DFT results

| Compound | Symmetry | System | Method | Remark | Result |
|---|---|---|---|---|---|
| gaseous NCl3⁻ | - | doublet, much stretched, anion of: nitrogen trichloride | ωB97X-D3(BJ) | - | closest N-Cl distance 1.717 angstrom |
| bond scission of adsorbed MoN(CO)2 that gives Mo(CO)2* and N* on molybdenum (110) | - | - | RPBE//rev-vdW-DF2 | - | intrinsic activation energy of the surface step, from the adsorbed reactant 0.79 eV |
| gas-phase reaction SbH2Ph → SbH2 + Ph | - | - | ωB97M(2)//PBE0-D3(BJ) | not checked against measurements | bond dissociation energy at 298 K (as an enthalpy) 285.5 kJ mol⁻¹ |
| amorphous Al2O3 with 7.2 OH per nm² | - | reaction O-H* + MoO2Cl2 → O-MoO2Cl* + HCl at a full inhibitor layer of pyrrole (bound by pyrrole + OH* → C4H4N* + H2O; 2.7 per nm²), 1.11 nm² cell | r2SCAN+rVV10 | one patch of a glass that a learned potential made; the slab has a lower form | net Bader charge of the reacting O atom at the TS -1.20 e; net Bader charge of the reacting H atom at the TS 0.50 e; net Bader charge of the reacting Mo atom at the TS 2.60 e; net Bader charge of the reacting Cl atom at the TS -0.51 e |
| the aqueous oxidation of the Si-Si bond of SiH3-SiH3 (a cluster model of silicon) by H2O2 with NH3 | - | 3 further explicit waters, etchant at 1 mol/L, its parts already together, multistep oxidation | r2SCAN-D4/SMD//B3LYP-D4 | this method missed its lab check | ΔG‡ at 25 °C (maximum rise in G from the reactants or any prior minimum) 54.3 kJ mol⁻¹; common logarithm of the transition-state theory (TST) rate per bond per second with 1 molar pre-associated etchant at 25 °C 3.3 |
| Al3Sc | Pm-3m | randomly placed Sc atoms on Al sites, 5.8 per 100 lattice sites, or 8% of the Al sites | r2SCAN on PBEsol geometries | - | g(EF), electronic density of states per atom at the Fermi level 0.43 states/(eV atom) |
| bixbyite dysprosium oxide | - | P_O defect, growth conditions Δμ_P = 0 eV and Δμ_O = 0 eV, measured from the elemental solids or gases | r2SCAN with HSE06 band edges | the guest's 4f shell is frozen; not checked against measurements | E_f(q = +3, EF = E_VBM) -0.73 eV; E_f(q = +2, EF = E_VBM) 2.04 eV; E_f(q = +1, EF = E_VBM) 3.97 eV; E_f(q = 0, EF = E_VBM) 7.57 eV; E_f(q = -1, EF = E_VBM) 10.80 eV; defect formation energy at mid-gap 6.69 eV |
| La/W co-substituted Pca2₁ Hf0.5Zr0.5O2 (La on 12.5% of cation sites, W on 6.25% of cation sites) | - | zero external stress, random alloy modelled by one Hf13Zr13La4W2O64 SQS | DFT-LDA | not checked against measurements | unit-cell dimension a 5.263 angstrom; b lattice parameter 5.073 angstrom; c-axis lattice constant 5.095 angstrom |
| amorphous In-Ga-Zn oxide (In:Ga:Zn = 2:2:1) | - | O atom (bonded to 1 In, 1 Ga and 1 Zn at 1.84 to 2.17 Å), defect-free, quenched sample 1 | r2SCAN meta-GGA | such values missed their lab check; a learned potential made the glass | ¹⁷O quadrupolar coupling constant C_Q 4.26 MHz; electric field gradient asymmetry parameter 0.72 |
| a 3-atom Rh cluster on graphene | - | lowest flat-lying form | r2SCAN+rVV10 | - | shortest Rh-Rh distance in the cluster 2.58 angstrom; min. distance to a surface carbon atom 2.11 angstrom; Bader net charge on the supported cluster (positive = electron-deficient) 0.49 e; Hirshfeld-partitioned net spin moment on the supported cluster 2.7 Bohr magnetons; cluster/support interaction energy with the isolated cluster kept at its adsorbed geometry (positive for attraction) 2.29 eV |
| zinc-blende aluminum phosphide | - | Zr_Al defect, μi = μi(pure element) for every species | rev-vdW-DF2 with HSE06 band edges | not checked against measurements | defect formation energy at mid-gap 0.75 eV; defect charge state q (EF at midgap) 1 e |
| non-crystalline Si3N4 with 4.3 surface NH2 and 4.3 surface NH per square nanometer | - | reaction C6H5S* + H2 → PhSH + H* at a full inhibitor layer of benzenethiol (bound by PhSH + NH2* → C6H5S* + NH3; 3.4 per nm²), lateral cell area: 1.16 nm² | r2SCAN+rVV10 | one patch of a glass that a learned potential made; the slab has a lower form | dTS(H–S) of the bond formed in the reaction 1.69 angstrom; dTS(H–Si) of the bond formed in the reaction 1.73 angstrom; H-H distance at the transition state, for a bond that the reaction breaks 0.97 angstrom; dTS(S–Si) of the bond cleaved in the reaction 2.69 angstrom; TS imaginary frequency (lower bound) 963 1/cm; zero-point correction to the TS energy referenced to the separated reactants 0.08 eV |